First-principles data

Compound; Symmetry; Theory; Average volume per atom [Å³ per atom]
Cu₂MgTiO₄; P2/m; r²SCAN; 11.3
TiW₃; R3̄m; r²SCAN; 15.8
Pd₄CuH₂; C2/m; r²SCAN; 11.0
Zn3In2MoO9; Cmcm; HSE06; 11.9
GeSbTe3; R-3; HSE06+D3; 30.3
Ag2In4Se7; C2; r²SCAN; 28.6
FeGaRh₂O₆; R3; r²SCAN+U; 10.3
NaGaTe₂; P3m1; r²SCAN+rVV10; 31.2